NbRuCoAg (Pmmm)
functional: MS1
electronic density of states near the Fermi level (within about 0.4 eV): 0.521 states/eV per atom
spin polarization P close to the Fermi level: -1.56 %
maximum spin magnetic moment on a single atom: 1.477 Bohr magnetons

ScAgCuIn (F-43m), (110) surface, 9.2 Å film
functional: r2SCAN+D3(BJ)
workfunction: 4.14 eV

SnAu₃Sc₄ (No. 166)
functional: DFT (PBEsol)
remark: without LO-TO splitting
ω_max(Γ): 214 cm⁻¹

IrRu₃ (0001) (No. 194), 8.6 Å film
functional: DFT (PBEsol)
workfunction: 5.33 eV

Hf₅Se₆Te₄, bismuth dopant on a tellurium site (site 3 of 4) in a sheet, 1 in 8
functional: DFT (LDA)
workfunction: 5.23 eV

W6Mo (I4/mmm), (100) surface, 6.3 Å film
functional: DFT (r2SCAN)
remark: doubtful: the cells may differ in a second way, such as a distortion that only some of them made, so their differences needn't come from the stated change
workfunction: 4.03 eV

PdSrP (1 0 0) (No. 109), 10.5 Å film
functional: r2SCAN+SOC
remark: doubtful: it includes the strain energy of another functional's geometry
surface energy: 1.10 J/m²

Ag₂KSbSe₄ (1 0 0) (No. 121), 7.0 Å film
functional: hybrid DFT (HSE06)
remark: doubtful: the cells may differ in a second way, such as a distortion that only some of them made, so their differences needn't come from the stated change
calculated smallest direct gap: 1.927 eV